First-principles data

According to PBEsol, Ga2Al2SbAs3 [Fmm2] (remark: doubtful) has a mean high-frequency relative permittivity of 13.62.
At the PBEsol level, InGa₃S₄ [Pm, No. 6] shows a mean high-frequency relative permittivity of 9.318 and a directionally averaged long-wavelength refractive index of 3.053.